Computed values

compound; space group; functional; result; measured
Ni3FeO4; C2/m; r2SCAN+U; "crystal density 6.52 g/cm³; energy relative to competing phases 37 meV per atom"; -
Li₂MgBr₄; Pc, No. 7; r²SCAN; "crystal density 2.97 g/cm³; energy relative to competing phases 37 meV per atom"; -
K₂ZnCl₄; Pnma, No. 62; r2SCAN+rVV10; "crystal density 2.47 g/cm³; energy relative to competing phases 8 meV per atom; energy of cohesion 3.21 eV/atom"; -
Rb₂CdIn₄As; Pmmn, No. 59; r2SCAN+rVV10; "crystal density 5.66 g/cm³; energy relative to competing phases 43 meV per atom; energy of cohesion 2.39 eV/atom; electronic density of states at the Fermi level N(EF) 0.22 per eV per atom"; -
Li₃Al₂Nb₃O₁₂; R3, No. 146; r²SCAN; "crystal density 4.56 g/cm³; energy relative to competing phases 46 meV per atom; energy of cohesion 6.15 eV/atom"; -
Ba₂Y₅Mg₆; P4/mmm, No. 123; r²SCAN; "crystal density 3.47 g/cm³; energy relative to competing phases 29 meV per atom; energy of cohesion 2.76 eV/atom; electronic density of states at the Fermi level N(EF) 0.83 per eV per atom"; -
CaZn₂Si₂; I4/mmm, No. 139; r²SCAN; "crystal density 4.22 g/cm³; energy relative to competing phases 10 meV per atom; energy of cohesion 3.21 eV/atom; electronic density of states at the Fermi level N(EF) 0.14 per eV per atom"; -
ThCr2Si2-type SrPd₂Sb₂; -; r²SCAN; "crystal density 7.60 g/cm³; energy relative to competing phases 12 meV per atom; energy of cohesion 3.83 eV/atom; electronic density of states at the Fermi level N(EF) 0.36 per eV per atom"; -
MgZrS2; P63/mmc; r²SCAN; "crystal density 4.21 g/cm³; energy relative to competing phases 75 meV per atom; energy of cohesion 5.02 eV/atom"; -
LiMgCdIn; Pmn2₁, No. 31; r²SCAN; "crystal density 5.27 g/cm³; energy relative to competing phases 9 meV per atom; energy of cohesion 1.92 eV/atom; electronic density of states at the Fermi level N(EF) 0.23 per eV per atom"; -
NaCeBr₅; I4̄, No. 82; r2SCAN+rVV10; "crystal density 3.87 g/cm³; energy of cohesion 3.54 eV/atom"; -
Na₃BN₂; P4₂/mnm, No. 136; r2SCAN+rVV10; "crystal density 2.19 g/cm³; energy relative to competing phases 27 meV per atom; energy of cohesion 3.86 eV/atom"; Na3BN2 (monoclinic, P21/c): density 2.15 g/cm³ (X-ray density from lattice parameters)